Computed values

| compound | case | theory | remark | result |
|---|---|---|---|---|
| Ge_Zn-doped MgZnO2 (Pmc21) at 6.25% site fraction, 1.3×10²¹ Ge/cm³ | ordered (non-random) alloy, ordered array of neutral dopants, undoped-host r2SCAN cell, site point group Cs, SOC off | HSE06 on r²SCAN geometries | not checked against measurements; another form is close in energy, and other methods may prefer it | calculated mean energy of the second-lowest impurity band in the gap above the valence band edge 1.95 eV; calculated bottom of the second-lowest impurity band in the gap above the valence band edge 1.80 eV; calculated upper edge of the second-lowest in-gap impurity band relative to the VBM 1.99 eV; filling of the second-lowest impurity band in the gap 100 %; fraction of the second-lowest impurity band in the gap localized on Ge 31 %; projection onto Ge's neighbours of the second-lowest in-gap impurity band 50 % |
| Zn2SnO4 (P4122) doped with 3.1×10^21 cm^-3 Hf on Zn sites (12.5% substitution) | neutral impurity under periodic boundary conditions, site surrounded by 6 O, site-symmetry group 1, cell held at the undoped r2SCAN lattice, without spin-orbit coupling | TASK on r²SCAN geometries | not checked against measurements; another form is close in energy, and other methods may prefer it | calculated mean energy of the second-lowest impurity band in the gap above the valence band edge 2.64 eV; calculated bottom of the second-lowest impurity band in the gap above the valence band edge 1.86 eV; calculated upper edge of the second-lowest in-gap impurity band relative to the VBM 3.00 eV; filling of the second-lowest impurity band in the gap 100 %; fraction of the second-lowest impurity band in the gap localized on Hf 2 %; projection onto Hf's neighbours of the second-lowest in-gap impurity band 40 % |